Crystal & System & Theory & Remark & Bader charge of the attacked Sn [e] & Bader charge of the leaving O [e] & Bader charge of the molecule's O [e] & Bader charge of the transferred H [e] \\
\hline
amorphous SnO2 & reaction Sn-O + CH3OH → Sn-OCH3 + H-O of one molecule with one Sn-O bond, at one 1.92 Å bond picked for a low transition state, with the attacked Sn bonded to 6 O, and the leaving O to 2 Sn at an angle of 140° to the bond, in the product & r2SCAN+rVV10 & a learned potential made the glass; other bonds change too; the attacked bond doesn't fully break & 2.57 & -1.30 & -1.19 & 0.66 \\